Computed values

Calculations on interstitial hydrogen in amorphous InGaZnO4 (average of 10 sites where the hydroxyl oxygen has 1 In and 2 Zn neighbors) with HSE (remark: a learned potential made the glass; not checked against measurements) yield a lowest single-hop barrier (charge +1, the proton moves to another O) of 0.74 eV. Calculations on Cl-doped amorphous Ga-Zn-O (one Cl_O, Ga:Zn = 2:1) (averaged across sites) with r²SCAN (remark: a learned potential made the glass; not checked against measurements; a lower hop is often missed; one hop doesn't show how mobile it is) yield a lowest single-hop barrier (charge +1, Cl moves to another place) of 1.68 eV. With r²SCAN, we obtain for fluorine interstitial (F_i) in a-In-Ga-Zn-O with In:Ga:Zn = 5:1:6 (averaged across sites) (remark: a learned potential made the glass; not checked against measurements; a lower hop is often missed; one hop doesn't show how mobile it is) a lowest single-hop barrier (charge -1, F moves to another place) of 0.90 eV. With HSE, we obtain for interstitial hydrogen in amorphous indium aluminum oxide (In:Al = 2:1) (averaged across sites) (remark: a learned potential made the glass; not checked against measurements) a lowest single-hop barrier (charge +1, the proton moves to another O) of 0.69 eV. Calculations on O-vacancy defect in an a-In-Sn-O film composition of In:Sn = 9:1 (atomic) (averaged across sites) with HSE (remark: a learned potential made the glass; not checked against measurements) yield a lowest single-hop barrier (charge +2, the vacancy moves) of 0.59 eV. With DD-PBE0, we obtain for interstitial hydrogen in amorphous indium tin oxide (In:Sn = 1:1) (averaged across sites) (remark: a learned potential made the glass; not checked against measurements; in r2SCAN it would probably ionise first at some sites; a larger cell would probably lower r2SCAN's barrier at some sites) a lowest single-hop barrier (charge -1, H moves among the metals) of 0.82 eV. Calculations on an O vacancy holding one H in amorphous In-La oxide (In:La = 5:1) (mean over sites) with HSE06 (relaxed in HSE06) (remark: a learned potential made the glass; not checked against measurements; in r2SCAN it would probably ionise first at some sites) yield a lowest single-hop barrier (charge +1, from H on metal to a hydroxyl) of 1.26 eV and a lowest single-hop barrier (charge +1, H moves among the metals) of 2.27 eV. With HSE, we obtain for O-vacancy defect in an a-In-Ta-O film composition of In:Ta = 5:1 (atomic) (site-averaged, N = 4, O-site neighbors: 3 In) (remark: a learned potential made the glass; not checked against measurements) a lowest single-hop barrier (charge +2, the vacancy moves) of 0.57 eV. Calculations on interstitial O in amorphous In-Zn oxide (In:Zn = 1:3) (mean over 4 sites with 4 Zn around the defect's anion) with HSE (remark: a learned potential made the glass; not checked against measurements; it may sooner change its charge at some sites; a lower hop is often missed) yield a lowest single-hop barrier (charge -2, the spare oxide ion moves on) of 0.62 eV. With DD-PBE0, we obtain for an interstitial N2 in amorphous InGaZnO_x (In:Ga:Zn = 3:1:2) (averaged over void-adjacent sites) (remark: a learned potential made the glass; not checked against measurements; a lower hop is often missed; one hop doesn't show how mobile it is) a lowest single-hop barrier (charge 0, N2 moves to another place) of 1.66 eV. Calculations on Cl on O's site in amorphous In-Zn oxide (In:Zn = 1:1) (mean over sites) with HISS (remark: a learned potential made the glass; not checked against measurements; a lower hop is often missed; one hop doesn't show how mobile it is) yield a lowest single-hop barrier (charge +1, Cl moves to another place) of 2.21 eV. With HISS, we obtain for oxygen interstitial (O_i) in a-In-Ga-Zn-O with In:Ga:Zn = 2:3:1 (averaged across sites) (remark: a learned potential made the glass; not checked against measurements; it may sooner change its charge at most sites; a lower hop is often missed) a lowest single-hop barrier (charge 0, the O-O bond passes to another pair of O) of 1.72 eV. With r²SCAN, we obtain for chlorine interstitial (Cl_i) in a-In-Ga-Zn-O with In:Ga:Zn = 3:1:1 (averaged across sites) (remark: a learned potential made the glass; not checked against measurements; a lower hop is often missed; one hop doesn't show how mobile it is) a lowest single-hop barrier (charge -1, Cl moves to another place) of 1.08 eV. With HSE, we obtain for Cl on O's site in amorphous In-Ga-Zn oxide (In:Ga:Zn = 2:2:1) (mean over sites) (remark: a learned potential made the glass; not checked against measurements; a lower hop is often missed; one hop doesn't show how mobile it is; the sites that gave a value needn't be typical) a lowest single-hop barrier (charge +1, Cl moves to another place) of 1.18 eV. With HSE06 (relaxed in HSE06), we obtain for interstitial fluorine in amorphous indium zinc oxide (In:Zn = 2:1) (averaged across sites) (remark: a learned potential made the glass; not checked against measurements; a lower hop is often missed; one hop doesn't show how mobile it is) a lowest single-hop barrier (charge -1, F moves to another place) of 0.98 eV. With r²SCAN, we obtain for V_O containing one H in amorphous Al_1Sn_2Zn_4O_x (averaged across sites) (remark: a learned potential made the glass; not checked against measurements) a lowest single-hop barrier (charge +1, from H on metal to a hydroxyl) of 1.23 eV and a lowest single-hop barrier (charge +1, H moves among the metals) of 1.62 eV. Calculations on a V_O filled by one H in amorphous In-Nb-O, In:Nb = 5:1 (averaged across sites) with HSE06 (relaxed in HSE06) (remark: a learned potential made the glass; not checked against measurements) yield a lowest single-hop barrier (charge +1, from H on metal to a hydroxyl) of 1.31 eV and a lowest single-hop barrier (charge +1, H moves among the metals) of 1.49 eV. Calculations on interstitial hydrogen in amorphous indium antimony oxide (In:Sb = 5:1) (averaged across sites) with HSE (remark: a learned potential made the glass; not checked against measurements; only 4 of 12 sites gave a value; a larger cell would probably lower r2SCAN's barrier at most sites) yield a lowest single-hop barrier (charge -1, from H on metal to a hydroxyl) of 0.71 eV. Calculations on V_O containing one H in amorphous In_3Sn_1Zn_2O_x (averaged across sites) with HSE (remark: a learned potential made the glass; not checked against measurements; only 6 of 12 sites gave a value; in r2SCAN it would probably ionise first at some sites) yield a lowest single-hop barrier (charge +1, H moves among the metals) of 1.28 eV. Calculations on an interstitial H2 in amorphous InGaZnO_x (In:Ga:Zn = 5:1:3) (averaged over void-adjacent sites) with HSE (remark: a learned potential made the glass; not checked against measurements) yield a lowest single-hop barrier (charge 0, H2 moves to another place) of 1.07 eV. With r²SCAN, we obtain for a V_O filled by one H in amorphous In-Hf-O, In:Hf = 5:1 (averaged across sites) (remark: a learned potential made the glass; not checked against measurements; in r2SCAN it would probably ionise first at some sites) a lowest single-hop barrier (charge +1, from H on metal to a hydroxyl) of 1.22 eV and a lowest single-hop barrier (charge +1, H moves among the metals) of 1.18 eV. With HSE06 (relaxed in HSE06), we obtain for interstitial oxygen in amorphous indium zinc oxide (In:Zn = 1:2) (averaged across sites) (remark: a learned potential made the glass; not checked against measurements; it may sooner change its charge at most sites; a lower hop is often missed) a lowest single-hop barrier (charge 0, the O-O bond passes to another pair of O) of 1.47 eV.